Formula & Space group & System & Functional & Remark & Result & lab value \\
\hline
CuGaSiSe4 & I-4, #82 & - & HSE06 & - & calculated minimum direct band gap 2.66 eV; calculated fundamental gap including spin–orbit effects 2.57 eV; theoretical density 4.80 g cm⁻³; ΔE vs. competing phases 18 meV atom⁻¹ & CuGaSiSe4 (tetragonal): density 4.71 g/cm³ (calculated from X-ray cell) \\
Zr2GeO6 & C2/c, #15 & - & r2SCAN & - & theoretical density 5.88 g cm⁻³; ΔE vs. competing phases 31 meV atom⁻¹; atomisation energy per atom 6.67 eV atom⁻¹ & - \\
PdAuBi3 & P21/m, #11 & - & r2SCAN & - & theoretical density 11.96 g cm⁻³; ΔE vs. competing phases 64 meV atom⁻¹; atomisation energy per atom 2.95 eV atom⁻¹; Fermi-level density of states 0.43 per eV per atom & - \\
Ba2La3ZnS4 & I4/mmm & - & r2SCAN & the magnetic order is undecided & net magnetic moment μ 0.10 μB/atom & - \\
Ta5Nb3C4 & P21/m, #11 & - & r2SCAN & - & formation energy -0.66 eV atom⁻¹ & - \\
Li3Ga3As4O12 & P21212, #18 & - & HSE06 & - & calculated bandgap 4.77 eV & - \\
Th2C(0001) surface & R-3m, #166 & - & r²SCAN+rVV10 & - & E_surf 0.92 J m⁻² & - \\
InTaF6 & R-3m, #166 & - & r2SCAN & - & net magnetic moment μ 0.00 μB/atom & - \\
TmTaO4 & P2/c & - & HSE06 & 4f levels left out & calculated bandgap 5.81 eV & - \\
Sr6MgCo2WO14 & P4/n, #85 & - & r²SCAN+U & - & V/N 12.8 Å³/atom & - \\
LiGaGeO4 & I-4, #82 & - & r2SCAN & - & formation energy -2.02 eV atom⁻¹ & - \\
TlCd2O2(BO3) & Pbam, #55 & - & r2SCAN & - & net magnetic moment μ 0.00 μB/atom & - \\
ThHfO4 & C2/c & - & r2SCAN & - & theoretical density 9.69 g cm⁻³; ΔE vs. competing phases 55 meV atom⁻¹; atomisation energy per atom 7.89 eV atom⁻¹ & - \\
TlY2BiO7 & C2221 & - & r2SCAN & - & theoretical density 7.54 g cm⁻³; ΔE vs. competing phases 43 meV atom⁻¹; atomisation energy per atom 5.19 eV atom⁻¹ & - \\
RhPd2As6(100) surface & P21/c, #14 & - & r2SCAN & - & non-dissociative H2S adsorption energy with the r2SCAN functional -0.38 eV & - \\
Ti3Os5Ge2(10-11) surface & R-3m, #166 & - & r2SCAN & - & E_surf 2.97 J m⁻² & - \\
Nb2AuB3 & Cmcm, #63 & - & r2SCAN & - & V/N 11.3 Å³/atom & - \\
Sr3Ca2V3O13 & P-1, #2 & - & r²SCAN+U & - & formation energy -3.00 eV atom⁻¹ & - \\
RbAcTa2O7 & P4/mmm, #123 & - & r2SCAN & - & net magnetic moment μ 0.00 μB/atom & - \\
Sc5Si6 & Cmmm & (010) surface & RPBE & - & carbon adsorption energy calculated with the RPBE functional 2.45 eV & - \\
Ce2Rh2O7 & Fd-3m, #227 & - & r2SCAN & - & net magnetic moment μ 0.00 μB/atom & - \\
Mg2ZrO4(110) surface & P4122, #91 & - & r2SCAN & may be polar & E_surf 1.93 J m⁻² & - \\
Ge(SeO3)2 & Pa-3 & As on Se's site & the study of a defect (r²SCAN+rVV10, against HSE06's band edges, with one trapped carrier's self-interaction removed) & - & impurity formation energy for a Fermi level at the center of the band gap 0.88 eV & - \\
Ag3CdAl2 & P-6m2, #187 & - & r2SCAN & - & theoretical density 7.90 g cm⁻³; atomisation energy per atom 2.85 eV atom⁻¹; Fermi-level density of states 0.225 per eV per atom & - \\